DFT results

| Formula | System | Method | Remark | Result |
|---|---|---|---|---|
| CH3CH(CH3)NC(CH3)O on Co(0001) | - | rev-vdW-DF2 | - | closest O(ads)–Co(surf) contact 2.06 Å; closest N(ads)–Co(surf) contact 2.02 Å; longest C–C bond in the adsorbed species 1.53 Å; C–O bond length in the adsorbate 1.32 Å; longest C–N bond in the adsorbed species 1.48 Å |
| O3 adsorbed on bare CoSi2(111), ending in a Si-Co-Si trilayer | coverage 0.91 per nm², intact | r2SCAN+rVV10 | at best metastable, as a reacted form is lower in r2SCAN+rVV10 | shortest bond length between an O atom of the adsorbate and an Co atom of the surface 2.00 Å; shortest bond length between an O atom of the adsorbate and an Si atom of the surface 1.77 Å; largest change in d(O–O) from the free to the adsorbed molecule 0.232 Å |